Calculated properties

## the reaction AlH* → Al* + H* on Ru(0001)
optB88-vdW//rev-vdW-DF2 results
remark: the same calculation in rev-vdW-DF2 missed its lab check
forward barrier Ea,fwd, referenced to the adsorbed reactant: 0.04 eV

## MoOCl4* → MoCl4* + O* on Mo(110) precovered with 7.1 CH3/nm², 1.12 nm² surface supercell
optB88-vdW//rev-vdW-DF2 results
remark: the same calculation in rev-vdW-DF2 missed its lab check on clean surfaces' barriers; the layer rearranges into a higher form than its reference, and a lower one may exist; the barrier may be too high, as the path starts above the reactants' lowest state
forward barrier Ea,fwd, referenced to the adsorbed reactant: 0.83 eV